crystal & space group & case & functional & remark & result \\
\hline
triclinic Ge9Si2Sn3 & P1, #1 & neutral Si antisite on the Sn site (site 1 of 3), 28-site supercell, all Δμ = 0 relative to the elemental phases & DFT-HSE06 & doubtful: it includes the strain energy of another functional's geometry & formation energy 0.01 eV \\
orthorhombic CoIrZn6 & Pmm2, #25 & - & DFT-r2SCAN & - & lattice constant a 4.215 Å; lattice constant b 5.229 Å; lattice constant c 4.752 Å \\
L12 Pt3Sn & Pm-3m, #221 & substitutional Pb on the Sn site, 1 in every 8 substituted & MACE-MPA-0 (machine-learned potential) & - & substitution energy 1.22 eV \\
Ba2Mg2AlGa & Imma & - & WC & - & density of states within about 0.4 eV of the Fermi level 0.726 states/eV per atom \\